Calculated properties

## α-cristobalite SiO2(101) with 4.9 single silanols per nm², band of the bend of OH bonded to Si (the higher in wavenumber of 2 such; 2 modes per cell) at the reacting site after the step O-SiMe3* + Sn(NMe2)4 → O-Sn(NMe2)3* + SiMe3(NMe2) (earlier: SiMe3(NMe2) binds at O-H and loses NMe2 as HNMe2), 1.6 nm² cell
rev-vdW-DF2 results
remark: not checked against measurements; the product may have lower forms
infrared intensity per cell for polarization perpendicular to the surface: 21 km/mol

## Al7BN8 (Cm, #8), Pt_i defect, an ordered alloy
DD-RSH-CAM results
remark: a lower state may be missing; this method missed its lab check on levels
FWHM at 300 K of the luminescence from electron capture by a centre of charge +1: 0.67 eV

## second intermediate in the aqueous oxidation of the Si-Si bond of Si(OH)3-SiH2BH3⁻ (a cluster model of boron-doped silicon) by peracetic acid, 3 further explicit waters, etchant at 1 mol/L, multistep oxidation; at this point: adduct
B3LYP-D4/C-PCM results
Si–Si distance to the leaving group: 2.360 Å

## amorphous In-Ga-Zn oxide (In:Ga:Zn = 2:3:1), O atom (bonded to 1 Ga and 2 Zn; 3.54 Å from the defect) at an O vacancy holding one H (charge +1; as H on metal; the missing O was bonded to 2 In and 1 Ga; nearest metals Ga at 1.9 Å, In at 1.9 Å, In at 2.5 Å, Ga at 2.9 Å and Zn at 3.0 Å)
HSE06 on r2SCAN geometries results
remark: such values missed their lab check; a learned potential made the glass
nuclear quadrupole coupling constant C_Q of ¹⁷O: 5.04 MHz

## pristine am-Al2O3 surface, Si atom (bonded to 3 C and Cl) of intact adsorbed SiMe3Cl, coverage 0.90 per nm²
r2SCAN on r2SCAN+rVV10 geometries results
remark: one small patch, and a learned potential made the glass; at best metastable, as a reacted form is lower
ground-state partial charge on Si from Bader analysis: 2.79 e
Bader charge on core-ionised Si, counting the hole's positive charge: 1.83 e
core-hole-induced increase in the adsorbate's Bader electron count (overestimates CT): 0.09

## gaseous PH2Ph, name: phenylphosphine
G0W0@ωB97X-D3(BJ)//ωB97X-D3(BJ) results
ionisation energy of occupied level 1, counted from the highest, degenerate levels grouped: 9.4 eV
ionisation energy of occupied level 2, counted from the highest, degenerate levels grouped: 9.7 eV
ionisation energy of occupied level 3, counted from the highest, degenerate levels grouped: 11.9 eV
ionisation energy of occupied level 4, counted from the highest, degenerate levels grouped: 12.4 eV
ionisation energy of occupied level 5, counted from the highest, degenerate levels grouped: 12.6 eV
ionisation energy of occupied level 6, counted from the highest, degenerate levels grouped: 13.8 eV

## perovskite SrZrO3/BaZrO3 (111) superlattice, 1 and 1 cation planes in turn, stress-free, space group Pmn21, pseudocubic axes a ≤ b ≤ c
r2SCAN+rVV10 results
remark: not checked against measurements
avg. Zr polar shift ∥ a: 0.000 Å
average Zr polar off-centering along b: 0.010 Å
mean polar off-centring of zirconium along the c axis: 0.010 Å

## elementary step Si3H8(ads) → SiH3SiH2SiH2(ads) + H(ads) on CH2CHCH2-precovered (2.9 nm⁻²) δ-Ni2Si(100) with Ni termination, indexed in the b < a < c setting, 1.05 nm² cell
harmonic transition-state theory on rev-vdW-DF2 results
remark: this method missed its lab check on clean surfaces' barriers; the layer rearranges into a higher form than its reference, and a lower one may exist
log10(reaction probability per collision from the gas) at 300 °C, site blocking by the layer ignored: 0.0

## Si-H bond oxidation by HO2⁻ in water (Si cluster model SiH(SiH3)F-H), 3 further explicit waters, etchant at 1 mol/L, multistep oxidation
DLPNO-CCSD(T)/CBS//B3LYP-D4 plus ωB97M-V/SMD solvation results
remark: this method missed its lab check; no saddle was found, so a constrained structure stands in for it
ΔG_TS1 relative to the sum of the isolated reactants (Si–O bond making, T = 25 °C): 24.3 kJ mol⁻¹

## amorphous In-Zn oxide (In:Zn = 2:1), O atom (neighbours Zn at 2.16 Å (which has 5 O), In at 2.27 Å (6 O), In at 2.28 Å (5 O), In at 2.28 Å (5 O), In at 2.34 Å (5 O); 2.38 Å from the defect) at an O vacancy holding one H (charge +1; as H on metal; the missing O was bonded to 3 In; nearest metals In at 2.0 Å, In at 2.3 Å, In at 2.4 Å, In at 3.1 Å and In at 3.2 Å)
r2SCAN meta-GGA results
remark: not checked against measurements; a learned potential made the glass; the structure isn't a minimum in HSE06; without the cell's charged background, about 0.2 eV higher per unit of positive charge; with the core hole its sign may differ
O 1s BE shift (initial state only) vs. mean O BE of the defect-free film: 0.46 eV
ΔEB(O 1s, initial state) with respect to the same site in the defect-free cell: 0.39 eV

## reaction Cu(hfac)(vtms)* → Cu(CF3C(O)CC(CF3)O)(vtms)* + H* on Al-terminated θ-CuAl2(001) precovered with 13.7 H per nm², 1.83 nm² cell, hfac: hexafluoroacetylacetonate, vtms: vinyltrimethylsilane, SiC5H12
RPBE//rev-vdW-DF2 results
remark: the barrier may be far too high, as the path may not begin at the reactant's lowest pose; the surface itself rearranges; the layer rearranges into a higher form than its reference, and a lower one may exist; may include a further rebuilding of the surface; the clean surface was searched harder than the layer; it binds differently on the clean surface
transition-state destabilisation relative to the clean surface, both energies referenced to the gas (positive = less stable): 2.46 eV

## SiBrCl2* → SiBrCl* + Cl* step on ZrSi2(021) with Si termination and axes c < a < b
RPBE//rev-vdW-DF2 results
remark: not checked against measurements
reaction energy with each species adsorbed separately: -0.65 eV

## H diffusion along the coincidence interface of Rh(111) with bcc Ta(110), matched at 6:5 surface cells, rotated by 19.5°, Ta strained by -0.4% and -2.4%
RPBE results
remark: the same calculation in r2SCAN missed its lab check; an idealized interface; the defect probably lies lower away from the interface
interstitial H energy relative to the most stable H site there: 0.00 eV

## gas-phase reaction RuCl3 + SiH4 → RuHCl2 + SiH3Cl
CCSD(T)//PBE0-D3(BJ) results
remark: not checked against measurements; the program warned about an electronic state; the reactants first form a complex; oxidative addition wasn't searched
enthalpy of activation, ΔH‡, at T = 298 K for a single step, with separated reactants as the zero of enthalpy: -23.3 kJ mol⁻¹

## Mo((CH3)3CN)2Cl2 adsorbed on Mo(110) precovered with 9.1 O per nm², 1.75 nm² cell
rev-vdW-DF2 results
remark: this method missed its lab check on clean surfaces; an adsorbed state may be short-lived; it may split as it lands
adsorbate binding energy (negative = attractive): -4.13 eV
change in E_ads with respect to the pristine surface (positive = less strongly bound): 1.41 eV

## gas-phase oxidative addition Mo(EtCp)2 + H2O → MoH(EtCp)2(OH)
PW6B95-D3(BJ)//ωB97X-D3(BJ) results
remark: the same calculation in ωB97M-V missed its lab check on activation energies
Δ‡H at 298 K (triplet PES, referenced to separated reactants): 131.3 kJ mol⁻¹